Calculated properties

| compound | system | functional | remark | spacing between cation layers 1 and 2 (counted from the surface, mean of both faces) [Å] | spacing between cation layers 2 and 3 (counted from the surface, mean of both faces) [Å] | spacing between cation layers 3 and 4 (counted from the surface, mean of both faces) [Å] |
|---|---|---|---|---|---|---|
| unsupported 6-cation-layer ZrO₂ (010) slab cleaved from the monoclinic P21/c phase | 27 Å² surface cell, 1 HCl added to each of the top and bottom faces | r2SCAN+rVV10 | not checked against measurements | 2.617 | 2.626 | 2.613 |
| unsupported 6-cation-layer slab model of the rutile (P42/mnm) TiO₂ (100) surface | 2 by 2 cell, each surface having taken up 1 H₂O for every 54 Å² | r2SCAN+rVV10 | not checked against measurements | 2.248 | 2.336 | 2.271 |
| slab model of the orthorhombic Pca21 HfO₂ (010) surface (free-standing, 6 cation layers) | polar along c, peroxide formed by adding 1 O to each face of the 26 Å² cell | r2SCAN+rVV10 | not checked against measurements | 2.550 | 2.676 | 2.333 |
| slab model of the orthorhombic Pca21 Hf₀.₅Zr₀.₅O₂ (110) surface (free-standing, 6 cation layers) | polar axis along c, alternating Hf and Zr planes, clean surfaces | r2SCAN+rVV10 | not checked against measurements | 1.280 | 2.256 | 1.423 |